MgIn4As4Te (C2/m)
functional: r2SCAN+rVV10
magnetic moment: 0.0 μB per atom

GaMo3Te3 (P63/m)
functional: r2SCAN
volumetric mass density: 7.06 g/cm^3
energy relative to the most stable decomposition products: 81 meV atom⁻¹
E_coh: 4.01 eV atom⁻¹

LiCrF6 (Pna21), (100) surface
functional: r2SCAN+U+rVV10
specific surface energy: 0.2 J/m²

Gd2MgGeO6 (P21/c)
functional: r2SCAN
enthalpy of formation: -3.1 eV atom⁻¹

Si4O5(PO4)2 (P1)
functional: r2SCAN+rVV10
volumetric mass density: 2.36 g/cm^3
energy relative to the most stable decomposition products: 33 meV atom⁻¹
E_coh: 6.10 eV atom⁻¹

Cu3MoAsSe3 (Cmc21)
functional: HSE06
calculated electronic band gap: 1.2 eV

(NO2)8(IF6)(PF6)7 (Pm), no spin
functional: HSE06+D3
calculated electronic band gap: 3.5 eV

MoTe5O18 (P-3)
functional: r2SCAN+rVV10
volumetric mass density: 6.20 g/cm^3
energy relative to the most stable decomposition products: 16 meV atom⁻¹
E_coh: 4.08 eV atom⁻¹

Bi2HfO4S (P4/mmm)
functional: r2SCAN
volumetric mass density: 9.66 g/cm^3
energy relative to the most stable decomposition products: 63 meV atom⁻¹
E_coh: 5.17 eV atom⁻¹

In2Rh2O7 (Fd-3m)
functional: r2SCAN
volume: 11 A^3/atom

Cd16Zn16OTe31 (Cmm2)
functional: r2SCAN
volume: 31 A^3/atom

GaAlSbAs (R3m)
functional: r2SCAN+rVV10
magnetic moment: 0.0 μB per atom